Simulation summary

Compound	Symmetry	Method	Modulus of rigidity (G) [GPa]	Young modulus [GPa]
Sc5Sn4	Cmce, No. 64	r2SCAN	34	87
Ca2Zn7Ga	P-4m2, No. 115	r2SCAN	22	60
Ba2Cu2ThSe5	C2/m, No. 12	r2SCAN+rVV10	28	70
CaGdO2	R-3m, No. 166	r2SCAN	82	205
nickel stannate (NiSnO3)	R-3, No. 148	r2SCAN+U	83	216
KScO2	R-3m, No. 166	r2SCAN	69	172
Cd4ZnTe5	I-4, No. 82	r2SCAN+rVV10	15	41
Mn4Al11	P-1, No. 2	r2SCAN	79	184
ScTeBr	Pmmn	r2SCAN	11	28
LiPbP3O9	P-1	r2SCAN+rVV10	29	75
Ca3Ni8Pt	R-3m, No. 166	r2SCAN	55	144
Cu4Au3Al	P4/mmm	r2SCAN	39	108
Ho3TlN	Pm-3m, No. 221	r2SCAN	72	173
Nb3P2	P4/m, No. 83	r2SCAN+rVV10	113	286
NaCuSe2	Pnnm	r2SCAN+rVV10	15	40
Sc3Te2Se2	C2/m, No. 12	r2SCAN	36	88
GaAl7P8	F-43m, No. 216	r2SCAN+rVV10	52	131
InSn4Te5	R-3m, No. 166	r2SCAN+rVV10	24	63
ScRhTe	F-43m	r2SCAN+rVV10	53	140
NbVO5	Pnma	r2SCAN+rVV10	41	109
BaCa2MgSi2O8	P-3, No. 147	r2SCAN	66	166
La2CoO4	P42/ncm	r2SCAN	35	97
Li3Pd2Ga3	R3m, No. 160	r2SCAN	33	89
In3SbS6	P2_1/m, No. 11	r2SCAN+rVV10	13	33